[r²SCAN] GaNbZr(100) [No. 129], 9.6 Å thick film: work function = 3.72 eV
[r²SCAN] B2 AlPt(110), 4.3 Å thick film: work function = 5.04 eV
[GGA-PBEsol] CoMg4(001) [No. 15], 7.8 Å thick film: work function = 3.41 eV
[r²SCAN] ScLa2(10-10) [No. 155], 3.6 Å thick film: work function = 2.72 eV
[GGA-PBEsol] CuAl(010) [No. 11], 11.9 Å thick film: work function = 4.74 eV
[r2SCAN+rVV10] Al3Ni2CoRu2(11-20) [No. 160], 4.1 Å thick film: work function = 4.84 eV
[GGA-PBEsol] Ru2CaCP(100) [No. 63], 3.8 Å thick film: work function = 4.07 eV
[r²SCAN] Fe3N2(100) [No. 62], 5.7 Å thick film (remark: doubtful): work function = 3.76 eV
[r²SCAN] AuNi2Pt3(110) [No. 123], 5.8 Å thick film (remark: doubtful): work function = 5.36 eV
[r²SCAN] GaMoTa2(110) [No. 123], 9.4 Å thick film: work function = 4.95 eV
[HSE] Hf4ZrSTe9, sheet: work function = 4.81 eV
[PBEsol+SOC] U2PN2 [P-3m1], (10-11) surface, 11.6 Å film (remark: doubtful): work function = 2.39 eV